Q: What does B2GP-PLYP-D3(BJ)//ωB97X-D3(BJ) give for the gas-phase dissociation Sc(SiMe3)Cl2 → ScCl2 + SiMe3 (remark: not checked against measurements)?
A: The ΔE_diss(0 K) is 2.44 eV.

Q: What does r2SCAN-D4//ωB97X-D3(BJ) give for the gas-phase dissociation Sb(NMe2)2 → Sb(NMe2) + NMe2 (remark: not checked against measurements; a ground state's spin is unsure)?
A: The ΔE_diss(0 K) is 1.89 eV.

Task: estimate the PBE0-D3(BJ)//ωB97X-D3(BJ) result for the gas-phase dissociation LaCl3(OMe2) → LaCl3 + Me2O (remark: not checked against measurements).
Answer: ΔE_diss(0 K) 1.16 eV

Task: estimate the B2GP-PLYP-D3(BJ)//ωB97X-D3(BJ) result for the gas-phase dissociation RuCp(dmpd) → RuCp + dmpd (dmpd: 2,4-dimethylpentadienyl) (remark: not checked against measurements; spin-contaminated).
Answer: ΔE_diss(0 K) 5.67 eV

Q: What does ωB97M-V//ωB97X-D3(BJ) give for the reaction CCl2Br2(g) → CClBr2(g) + Cl(g) (remark: not checked against measurements)?
A: The ΔE_diss(0 K) is 2.94 eV.

Task: estimate the ωB97M-V//ωB97X-D3(BJ) result for the gas-phase dissociation SeHEt → SeH + C2H5 (remark: not checked against measurements).
Answer: ΔE_diss(0 K) 2.58 eV

Task: estimate the r2SCAN-D4//ωB97X-D3(BJ) result for the reaction TaCl2(NH2)(g) → TaCl(NH2)(g) + Cl(g) (remark: not checked against measurements; a ground state's spin is unsure).
Answer: ΔE_diss(0 K) 5.04 eV

Q: What does PBE0-D3(BJ)//ωB97X-D3(BJ) give for the gas-phase dissociation ZrCpH3 → ZrH3 + Cp (remark: not checked against measurements)?
A: The ΔE_diss(0 K) is 4.62 eV.